Calculated properties

crystal  space group  case  method  remark  result
PbCdSSe  R3m  (11-20) surface, 4.2 Å film  GGA-PBEsol  -  surface formation energy 0.28 J m-2
MnCoSn2O6  R3  -  PET-OMat-S (machine-learned potential)  not the ground state  bulk modulus B_0 158 GPa
Al6TaTi  Cmmm  neutral nitrogen interstitial, 32-atom cell  GGA-PBE  -  mean density of states in a window of roughly ±0.4 eV centred on E_F 0.306 states/eV per atom
Al2As3In  P3m1  -  LDA  -  cell parameter a 4.073 Å; c lattice constant 9.983 Å